First-principles data

## Ti(HN(CH3)2)N adsorbed on N/Ti-terminated TiN(100)
rev-vdW-DF2 results
shortest bond from adsorbate Ti to surface N: 1.95 Å
shortest bond from adsorbate Ti to surface Ti: 2.75 Å
shortest bond from adsorbate N to surface Ti: 1.89 Å
longest Ti-N bond length within the adsorbate: 2.25 Å
C-N bond length within the adsorbate: 1.48 Å

## aqueous cleavage of the Si-O bond of Si((CH2)3NH2)(OH)2-OSiH3 (a cluster model of a low-k film or a silane's monolayer) by HF with H3O⁺, 3 further explicit waters, etchant at 1 mol/L, its parts already together, associative path
r2SCAN-D4/SMD//B3LYP-D4 results
remark: this method missed its lab check
Gibbs energy barrier at 25 °C (largest rise from the reactants or any minimum reached first): 44.1 kJ/mol
log10 of the Eyring rate per bond in s⁻¹ (25 °C, 1 mol/L of preassociated etchant): 5.1

## 4H-SiC(0001) surface with each topmost Si atom terminated by one H, band of the bend of SiH bonded to three C (10 modes per cell) at the reacting site before the step Si-H* + MoO2Cl2 → Si-MoO2Cl* + HCl, 1.0 nm² cell
rev-vdW-DF2 results
harmonic wavenumber (intensity-weighted mean): 754 cm-1

## WO3 [P2_1/c], germanium incorporated on the tungsten sublattice
HSE06 results
remark: this charge state isn't settled
distance from the Ge atom to its nearest neighbour, O (charge -3): 1.78 Å
displacement of the Ge atom from the lattice site (charge -3): 0.09 Å

## hydrogen-terminated Si(111) surface, reaction SiH4(g) + H* → SiH3* + H2(g) (exchange with a surface group; the molecule's Si atom gives one of its own H atoms to the leaving group, and takes the surface's) at a surface Si atom, 1.15 nm² cell
r2SCAN+rVV10 results
length of the new Si-Si bond in the product: 2.34 Å
length of the new Si-H bond in the product: 1.49 Å

## cubic CaF2, indium incorporated on the calcium sublattice
r2SCAN with HSE06 band edges results
remark: this method missed its lab check on levels
zero phonon line (hole capture at charge -1): 6.02 eV
relaxation energy (hole capture at charge -1): 1.94 eV
mean phonon energy (hole capture at charge -1): 40 meV
lower bound on the Huang Rhys factor (hole capture at charge -1): 48.7
classical barrier to nonradiative capture (hole capture at charge -1): 2.13 eV
emission width at 300 K (hole capture at charge -1): 0.82 eV

## cubic diamond (C), substitutional indium dopant, charge -1, no free-carrier scattering, 1e20 defects/cm³
HSE06 (partly with r2SCAN force constants) + T-matrix and Boltzmann transport results
remark: the same calculation in r2SCAN missed its lab check on dopants that give free carriers; from a small supercell, whose images affect the defect strongly
lattice thermal conductivity at 200 K: 693 W/(m K)
lattice thermal conductivity at 400 K: 474 W/(m K)
lattice thermal conductivity at 600 K: 432 W/(m K)

## low-density a-InGaZnO4 model with ρ = 5.24 g·cm⁻³, O atom (bonded to 1 In and 2 Zn; to 2 In and 1 Zn without the defect; 2.63 Å from the defect) at an O vacancy holding one H (charge +1; as H on metal; the missing O was bonded to 1 In, 1 Ga and 1 Zn; nearest metals In at 2.1 Å, Zn at 2.4 Å, Ga at 3.3 Å, In at 3.5 Å and Zn at 3.7 Å)
HSE06 on r2SCAN geometries results
remark: such values missed their lab check; a learned potential made the glass; includes a lasting rearrangement of the glass; the sign means little, as η is near 1
quadrupole coupling C_Q of ¹⁷O: 4.40 MHz

## H-terminated Si0.5Ge0.5(100)-(2×1) (one H per dimer atom), F atom (in F2N; bonded to N; one of 2 alike) of reacted NF3 (split into F2N (on Ge) and F (on Si)), coverage 0.82 per nm²
r2SCAN on r2SCAN+rVV10 geometries results
remark: one random arrangement of the alloy; other products may be lower
Bader charge of F (ground state): -0.37 e

## amorphous indium gallium zinc oxide (In:Ga:Zn = 2:1:2 in atomic ratio) with interstitial chlorine, at a site where it rests at charge -1 as a chloride ion, with Cl bonded to Zn at 2.33 Å, In at 2.78 Å, Fermi level at the conduction band minimum, against ½Cl2
DD-PBE0 results
remark: a learned potential made the glass; not checked against measurements; one site in one model
formation energy (charge -1): -1.44 eV

## MgO [Fm-3m], S on O's site, net spin 1 μB at charge +1 and 0 μB at charge 0
HSE06 results
remark: such energies were too low in their lab check
vertical emission energy if radiative (electron capture at charge +1): 4.94 eV
vertical photoionization energy (hole release from charge +1): 1.60 eV

## gas-phase dissociative ionization e⁻ + AlMe3(NCMe) → AlMe2(NCMe)⁺ + CH3 + 2 e⁻, NCMe: acetonitrile
B2GP-PLYP-D3(BJ)//ωB97X-D3(BJ) results
remark: not checked against measurements
thermochemical threshold energy at 0 K: 8.10 eV

## elementary step CH2C(O)O* + O* → CHC(O)O* + OH* on Ru(10-11)
r2SCAN+rVV10//rev-vdW-DF2 results
remark: not checked against measurements
reaction energy (each species adsorbed separately): 0.73 eV

## dissociation of adsorbed cyclo[CH(CH2CH3)CH2CH2CH2CH2] into cyclo[C(CH2CH3)CH2CH2CH2CH2]* and H* on Al/Ni-terminated NiAl(110)
harmonic transition-state theory on RPBE//rev-vdW-DF2 results
remark: the barrier may be too low, as DFT didn't follow the whole path
log10 of the backward rate constant in s⁻¹ (300 °C, per site at unit coverages): 9.9
log10 of the reaction probability per collision from the gas (300 °C): -20.5

## Si–O bond-breaking reaction of the SiO2 model cluster Si(OSiH3)(OH)2-OSiH3 with HF and HCl in water, 3 further explicit waters, etchant at 1 mol/L, its parts already together, associative path
PBE0-D3(BJ)/SMD//B3LYP-D4 results
remark: this method missed its lab check; in ωB97M-V/SMD it lies below a neighboring minimum, so is no barrier from that side
Gibbs energy of the second transition state relative to the separated reactants (H transfer, 25 °C): 43.6 kJ/mol
Gibbs energy of the third transition state relative to the separated reactants (H transfer, 25 °C): 41.7 kJ/mol

## non-crystalline In-Zn oxide of metal composition In:Zn = 1:3, Zn atom (bonded to 4 O and 1 H; to 5 O without the defect; 1.82 Å from the defect) at an O vacancy holding one H (charge +1; as H on metal; the missing O was bonded to 2 In and 2 Zn; nearest metals Zn at 1.8 Å, Zn at 2.3 Å, In at 2.5 Å, In at 2.6 Å and Zn at 2.8 Å)
r²SCAN results
remark: not checked against measurements; a learned potential made the glass; without the cell's charged background, about 0.2 eV higher per unit of positive charge; with the core hole its sign may differ
initial-state Zn 1s binding-energy shift (relative to its element's mean in the defect-free film): 0.46 eV
initial-state Zn 1s binding-energy shift (relative to the same atom without the defect): 0.27 eV